Compound & Symmetry & System & Method & Remark & Result \\
\hline
gas-phase dissociative electron attachment e⁻ + W(NtBu)(NMe2)2 → W(NtBu)(NMe2) + NMe2⁻ & - & - & r²SCAN-D4//ωB97X-D3(BJ) & not checked against measurements; a ground state's spin is unsure & thermochemical threshold Eth(0 K) 3.43 eV \\
gas-phase reaction Zr(NMe2)3(SMe) → Zr(NMe2)3 + SMe & - & - & ωB97M(2)//PBE0-D3(BJ) & not checked against measurements & bond dissociation enthalpy (BDE) at 298 K 374.1 kJ/mol \\
monoclinic Ga2O3 & - & vacancy–fluorine defect pair (V_Ga–F_O), charge 0, spin 1, on the Ga site with 4 O at a mean 1.84 Å and the O site with 3 Ga at a mean 1.91 Å, about C1 symmetry, nucleus: Ga with 6 O at 1.92 to 2.10 Å, 1.98 Å from the atom with the most spin, mean of 2 alike & PBEsol on HSE06 geometries & the isotropic part lacks core polarization & A_iso(⁶⁹Ga) -46.2 MHz; ⁶⁹Ga anisotropic hyperfine parameter b (A∥ = a + 2b) -0.28 MHz \\
gaseous RuCl3(NH2) & - & name: amidotrichlororuthenium & ωB97X-D3(BJ) & - & Hirshfeld partial charge on ruthenium 0.54 e; minimum Hirshfeld atomic charge q(Cl) -0.22 e; most positive Hirshfeld charge on a single Cl atom -0.18 e; Hirshfeld partial charge on the amido ligand 0.05 e \\
methylated amorphous SiO2 with 2.8 Si-CH3/nm² and 1.4 OH/nm² (model of SiOCH) & - & reaction hexyne → C6H10(CH3)* (in which the surface's Si-C bond parts, with what it took from the surface in brackets; hexyne = 3-hexyne), 1.45 nm² of surface per supercell & HSE06-D3(BJ)//r²SCAN+rVV10 & not checked against measurements; one patch of a glass that a learned potential made; the slab may have a lower form & final-state energy with products adsorbed, relative to reactants at infinite separation -0.56 eV \\
gas-phase electron-impact dissociative ionization SbOCl2 + e⁻ → Cl⁺ + SbOCl + 2e⁻ & - & - & CCSD(T)//ωB97X-D3(BJ) & not checked against measurements & thermochemical threshold Eth(0 K) 14.45 eV \\
amorphous InGaZnO_x (In/Ga/Zn molar ratio 2/1/1) & - & 18 Zn atoms, undefected host, quenched structure no. 4 & HSE06 on r²SCAN geometries & such values missed their lab check; a learned potential made the glass & mean absolute C_Q(⁶⁷Zn) (all sites) 21.2 MHz; ⟨abs(C_Q)⟩ of ⁶⁷Zn over the 12 sites with 4 Zn–O bonds each 22.1 MHz; ⟨abs(C_Q)⟩ of ⁶⁷Zn over the 6 sites with 5 Zn–O bonds each 19.4 MHz \\
In2O3 with an amorphous structure & - & In atom (with a share of the trapped electrons; neighbours O at 2.11, 2.24, 2.24 and 2.27 Å; nearest metal In at 2.87 Å; 3.12 Å from the defect) at interstitial H (charge -1; as a hydroxyl; nearest metals In at 2.6 Å, In at 2.7 Å, In at 3.0 Å, In at 3.1 Å and In at 3.2 Å) & HSE06 ΔSCF on r²SCAN geometries & not checked against measurements; a learned potential made the glass; it may ionize in a larger cell; metals trap two of the electrons, and in HSE06 such forms are almost never as stable as charge +1; includes a lasting rearrangement of the glass; without the cell's charged background, about 0.2 eV higher per unit of positive charge & ΔEB(In 3d) with respect to the pristine-film In average -0.29 eV \\
Ti & P63/mmc & W migration by the vacancy mechanism, on Ti's site, paired with a vacancy of Ti & RPBE on r²SCAN geometries & the same calculation in r2SCAN missed its lab check on differences between solutes; a lower path may be missing & activation energy of diffusion with equilibrium vacancies 2.58 eV; extrinsic diffusion activation energy (fixed vacancy concentration) 0.50 eV \\
product complex of the gas-phase reaction Hf(CH3O)(MeCp)2(CH3) + SiH(NH2)3 → HfH(CH3O)(MeCp)2 + Si(CH3)(NH2)3 & - & singlet; second reactant: a molecular model of a hydride on nitride; surface modeled: silicon nitride & ωB97X-D3(BJ) & - & distance between the Si and C atoms that become bonded in the reaction 1.87 angstrom; Si–C Mayer BO (bond made in the reaction) 1.14 \\
O6 Pb2 Ti1 Zr1 & No. 160 & fluorine in an interstitial position, dopant-favourable growth limit, μ_F − μ_F(elemental) = -3.17 eV & r²SCAN with HSE06 band edges & a lower state may be missing; not checked against measurements & formation energy (charge -1, Fermi level at VBM) 3.62 eV; energy of defect formation with the Fermi level at the gap centre 1.68 eV \\
L12 TaIr3 & Pm-3m & - & HSE & not checked against measurements & G/A (ballistic) across (001) 0.502 ×10¹⁵ S/m²; G/A (ballistic) across (110) 0.482 ×10¹⁵ S/m²; G/A (ballistic) across (111) 0.490 ×10¹⁵ S/m²; average Sharvin conductance per unit area over all plane orientations 0.492 ×10¹⁵ S/m² \\